Ti2Mn [I4/mcm] was studied in DFT-r2SCAN, where its site moments (Ti) equals 1.04 μB and its site moments (Mn) equals -2.57 μB.

NaBaUO4 [I4mm] was studied in r²SCAN+U, where its electrons per atom (filled shells, O 2p) equals 4.8 and its band centre from the valence band top (filled shells, O 2p) equals -2.96 eV.